{"formula": "tetragonal Ba2SrCl6", "sg": "I4/mmm, tetragonal", "xc": "hybrid DFT (HSE06)", "calculated band gap [eV]": 6.66}